orthorhombic CSe<sub>2</sub> (Cmce, #64), under an applied pressure of 3 GPa / LDA (remark: without LO-TO splitting) / maximum zone-center phonon frequency (no LO-TO splitting) 1280 cm⁻¹
rhombohedral ordered Hg<sub>0.2</sub>Zn<sub>0.8</sub>S<sub>0.2</sub>Se<sub>0.8</sub> (R3m, #160) / MACE-MPA-0 (machine-learned potential) / enthalpy of formation -0.6 eV/atom
trigonal ZrW<sub>5</sub>N<sub>6</sub> (zirconium tungsten nitride) (P-3m1, #164) / LAK / DOS within ~0.4 eV of E<sub>F</sub> 0.522 states/eV per atom
tetragonal intermetallic VPd<sub>2</sub>Au (P4/mmm, #123) / r2SCAN / cell volume per atom 15 Å³/atom